Calculated properties

A palladium interstitial in tetragonal PdTiO4 (palladium titanium oxide) in I41md was studied in r2SCAN with HSE06 band edges (remark: further charges may be stable), where its zero phonon line (hole capture at charge +3) equals 1.44 eV, its relaxation energy (hole capture at charge +3) equals 0.46 eV, its mean phonon energy (hole capture at charge +3) equals 52 meV, its lower bound on the Huang Rhys factor (hole capture at charge +3) equals 8.8, its classical barrier to nonradiative capture (hole capture at charge +3) equals 0.53 eV and its emission peak if radiative (hole capture at charge +3) equals 0.98 eV.
A magnesium-for-hafnium substitution next to a zirconium-for-hafnium substitution in monoclinic HfO2 was studied in HSE06, where its metastable transition level above valence band (0/-1) equals 1.61 eV, its metastable transition level below conduction band (0/-1) equals 4.08 eV, its metastable transition level above valence band (-1/-2) equals 1.00 eV and its metastable transition level below conduction band (-1/-2) equals 4.69 eV.
Within r2SCAN, an aluminum-for-titanium substitution next to an yttrium-for-titanium substitution in anatase TiO2 is found to have a metastable transition level above valence band (0/-1) of 0.51 eV and a metastable transition level above valence band (-1/-2) of 0.43 eV.
Within r2SCAN+rVV10, the (001) surface of C7H3AgN2O6 in P21/c (ending in O over Ag) is found to have an outer atoms move out from slab middle (O) of -0.02 Å.